DFT results

Formula, Symmetry, Case, Theory, Result
CGeSi4, "Imm2, no. 44", "(010) slab, 5.5 Å thick layer", GGA-PBEsol, WF 4.83 eV
alpha-Ti, -, "neutral interstitial O atom (O_{i}), 36-atom supercell, elemental reference states", GGA-PBEsol, E_f -5.91 eV
GeMg2O2Se2, "Cm, no. 8", -, SevenNet-l3i5 (machine-learned potential), average volume per atom 21.1 Å3/atom
Mn-Fe compound MnFe2, "Fmmm, no. 69", "(001) slab, 11.9 Å thick layer", GGA-PBE, WF 4.60 eV